r²SCAN on r²SCAN+rVV10 geometries predicts that a C atom (in C4F6; bonded to 2 C and F) of reacted hexafluorobutadiene (inserted into a surface Si-O bond) on dried non-crystalline SiO2 with strained, surface-exposed Si and free OH at an areal density of 1.4 nm⁻² (coverage 0.69 per nm²) (remark: one small patch, and a learned potential made the glass; the surface is metastable, as it has a lower form; other products may be lower) has a Bader charge of C (ground state) of 0.71 e, a Bader charge of C (with the core hole, counting its charge) of -0.50 e and an adsorbate's gain of Bader electrons with the core hole (which overstates the charge transfer) of 0.16.